Calculated properties

Crystal  Space group  System  Method  Result
Mg₂AlSi₂  Immm, #71  +0.8% uniaxial strain along [010]  r2SCAN  maximum distance from Al to its first-shell neighbors 2.559 Å; mean strain normal to the load axis -0.126 %
ordered RbAlSe₁.₅S₀.₅  P1, #1  at 2 GPa  HSE06  maximum distance from Al to its first-shell neighbors 2.383 Å; relative volume change -10.77 %
Ga2Al4N3P3  Cm  -1% biaxial strain in the (100) plane  HSE06  maximum distance from Al to its first-shell neighbors 1.989 Å; ε_⊥ (normal to the (100) plane) 0.723 %
Y₄Al₅Zn  Amm2, #38  +0.5% uniaxial strain along [100]  r2SCAN  maximum distance from Al to its first-shell neighbors 2.661 Å; mean strain normal to the load axis -0.161 %
InAlPSb  P21/m  -2% biaxial strain in the (001) plane  r2SCAN  maximum distance from Al to its first-shell neighbors 2.497 Å; ε_⊥ (normal to the (001) plane) 1.343 %
ordered LiIn₀.₅Al₀.₅Se₀.₇₅S₁.₂₅  P1, #1  +0.5% biaxial strain in the (100) plane  PBEsol  maximum distance from Al to its first-shell neighbors 2.401 Å; ε_⊥ (normal to the (100) plane) -0.319 %
Ga₂Al₂NP₃  Cm, #8  +1% biaxial strain in the (100) plane  HSE06  maximum distance from Al to its first-shell neighbors 2.096 Å; ε_⊥ (normal to the (100) plane) -0.442 %
ordered In₀.₁₂₅Al₀.₈₇₅As₀.₈₇₅P₀.₁₂₅  Cm, #8  at 8 GPa  r2SCAN  maximum distance from Al to its first-shell neighbors 2.407 Å; relative volume change -8.425 %
ordered In₀.₆Al₀.₂Ga₀.₂P₀.₄As₀.₆  Pm, #6  -0.8% uniaxial strain along [001]  HSE06  maximum distance from Al to its first-shell neighbors 2.506 Å; mean strain normal to the load axis 0.245 %
MoCr₅AlGa  Pmm2, #25  -2.4% biaxial strain in the (001) plane  r2SCAN  maximum distance from Al to its first-shell neighbors 2.665 Å; ε_⊥ (normal to the (001) plane) 1.640 %
TiNiAl₆  C2, #5  -0.8% uniaxial strain along [100]  r2SCAN  maximum distance from Al to its first-shell neighbors 2.858 Å; mean strain normal to the load axis 0.203 %
Ru2CuAl6  C2/m  +2.4% uniaxial strain along [100]  r2SCAN  maximum distance from Al to its first-shell neighbors 3.140 Å; mean strain normal to the load axis -0.735 %
ordered AgAlS₁.₅Te₀.₅  C2, #5  +0.8% uniaxial strain along [001]  HSE06  maximum distance from Al to its first-shell neighbors 2.270 Å; mean strain normal to the load axis -0.314 %
ordered TiMo₀.₅W₀.₅Ag₃Al₃  Fmmm, #69  -1.2% uniaxial strain along [010]  PBEsol  maximum distance from Al to its first-shell neighbors 2.905 Å; mean strain normal to the load axis 0.417 %
La4Y3AlO12  P-1  +1.2% biaxial strain in the (100) plane  r2SCAN  maximum distance from Al to its first-shell neighbors 2.053 Å; ε_⊥ (normal to the (100) plane) -1.096 %
IrCuAl₂  Cmme, #67  -0.8% uniaxial strain along [010]  r2SCAN  maximum distance from Al to its first-shell neighbors 3.114 Å; mean strain normal to the load axis 0.191 %
TaNb₂Ni₂Al₇  Cm, #8  -1.5% uniaxial strain along [010]  r2SCAN  maximum distance from Al to its first-shell neighbors 3.018 Å; mean strain normal to the load axis 0.333 %
LaYAl₂O₆  Imm2, #44  -1.6% uniaxial strain along [100]  r2SCAN  maximum distance from Al to its first-shell neighbors 1.934 Å; mean strain normal to the load axis 0.352 %
CuAgAl₂Te₄  P1, #1  -  HSE06  maximum distance from Al to its first-shell neighbors 2.825 Å
Ta₅Al  C2/m, #12  at 9 GPa  r2SCAN  maximum distance from Al to its first-shell neighbors 3.431 Å; relative volume change -4.351 %
ordered In₀.₄Al₀.₆P₀.₂As₀.₈  Imm2, #44  +2% biaxial strain in the (001) plane  PBEsol  maximum distance from Al to its first-shell neighbors 2.495 Å; ε_⊥ (normal to the (001) plane) -2.225 %
NdNiAl₂  Cmcm, #63  +1% uniaxial strain along [001]  PBEsol  maximum distance from Al to its first-shell neighbors 2.766 Å
ordered In₀.₄Al₀.₆N  C2/m, #12  +2% biaxial strain in the (001) plane  r2SCAN  maximum distance from Al to its first-shell neighbors 2.240 Å; ε_⊥ (normal to the (001) plane) -1.570 %
Ca₂Pt₂Al  Immm, #71  +1.5% uniaxial strain along [001]  r2SCAN  maximum distance from Al to its first-shell neighbors 2.510 Å; mean strain normal to the load axis -0.283 %
Ag5Al6  Immm  at 1.5 GPa  PBEsol  maximum distance from Al to its first-shell neighbors 3.239 Å; relative volume change -1.631 %
ordered Ga₀.₅Al₀.₅N  Cm, #8  -0.75% biaxial strain in the (100) plane  r2SCAN  maximum distance from Al to its first-shell neighbors 1.906 Å; ε_⊥ (normal to the (100) plane) 0.370 %
ordered In₀.₅Ga₀.₂₅Al₀.₂₅N  Imm2, #44  -  HSE06  maximum distance from Al to its first-shell neighbors 1.934 Å
Ag5Al4  Immm  -1.2% biaxial strain in the (010) plane  r2SCAN  maximum distance from Al to its first-shell neighbors 2.995 Å; ε_⊥ (normal to the (010) plane) 2.267 %
Co₂Pt₂NiAl  C2/m, #12  -1.5% uniaxial strain along [001]  PBEsol  maximum distance from Al to its first-shell neighbors 2.652 Å; mean strain normal to the load axis 0.435 %
WAlO4  C2/m  -1.2% biaxial strain in the (001) plane  HSE06  maximum distance from Al to its first-shell neighbors 1.906 Å; ε_⊥ (normal to the (001) plane) 1.173 %
Pd2AlSn  P21/c  -1.6% uniaxial strain along [001]  r2SCAN  maximum distance from Al to its first-shell neighbors 3.051 Å; mean strain normal to the load axis 0.639 %
In2Al2NAs3  Pmm2  +2% uniaxial strain along [001]  r2SCAN  maximum distance from Al to its first-shell neighbors 1.908 Å; mean strain normal to the load axis -0.665 %